DFT results

GaHSnSr (P3m1), (0001)-plane biaxial strain: -0.8% by HSE06@PBE -> calculated band gap E_g 0.92 eV
HfO₄Si (I4₁/amd), pressurized to 6 GPa by PBEsol (remark: doubtful) -> CBM effective mass 1.62 m_e
TiWGe4 (P4/mmm) by PBEsol -> ab-plane electron-phonon resistivity at 300 K 15.21 μΩ cm, c-axis electron-phonon resistivity at 300 K 24.78 μΩ cm, λ_ep 0.300, 300 K electron mean free path 9.629 nm
Ta2VWC2 (P3m1) by MACE-MPA-0 (machine-learned potential) -> volume 12.9 Å^3/atom